First-principles data

According to r²SCAN, a Sc_Si center in dinickel silicide in Pnma has a net Bader charge of scandium of 1.47 e, a magnetic moment on the Sc atom of 0 μ_B, a relaxation volume of 7.8 Å³, a shortest Sc-Ni interatomic distance of 2.43 Å and a shortest Sc-Si interatomic distance of 3.01 Å.